DFT results

DFT (PBEsol) run on tetragonal GaCu4AsO8 (space group I-4m2, no. 119) finished: density = 5.694 g/cm3, mean nearest-neighbour distance = 1.826 angstrom, lattice constant a = 5.570 angstrom, unit-cell parameter c = 9.903 angstrom, average of the 4 shortest interatomic distances from the As site = 1.730 angstrom
DFT (PBE) run on tetragonal IrPtRu3Si5 (space group P4mm, no. 99) finished: density = 10.40 g/cm3, mean nearest-neighbour distance = 2.559 angstrom, lattice constant a = 2.950 angstrom, unit-cell parameter c = 15.25 angstrom, average of the 14 shortest interatomic distances from the Ir site = 2.795 angstrom